DFT results

compound	system	method	remark	lower limit of the common logarithm of the Ru(10-10)-to-SiO2 uptake-rate ratio at 150 °C	lower limit of the common logarithm of the Ru(10-10)-to-SiO2 uptake-rate ratio at 250 °C	lower limit of the common logarithm of the Ru(10-10)-to-SiO2 uptake-rate ratio at 350 °C	maximum log10 ratio of uptake rates, Ru(10-10) over SiO2, at 150 °C (upper bound)	maximum log10 ratio of uptake rates, Ru(10-10) over SiO2, at 250 °C (upper bound)	maximum log10 ratio of uptake rates, Ru(10-10) over SiO2, at 350 °C (upper bound)
pristine Ru(10-10) compared to a-SiO2 with a surface OH density of 4.1 per nm²	initial uptake of RuO4 with no inhibitor, P_prec = 10 Pa	transition-state theory on rev-vdW-DF2//r2SCAN+rVV10 (no better than guessing on published processes)	this method missed its lab check on sticking probabilities; first steps on ideal surfaces, not a film's selectivity; one patch of a glass that a learned potential made; the limits are for a further step that takes 1 s or no time; the slab has a lower form; this approach missed its lab check on selectivity; uptake on Ru(10-10) may be too high	12.2	10.7	9.6	24.7	23.1	21.9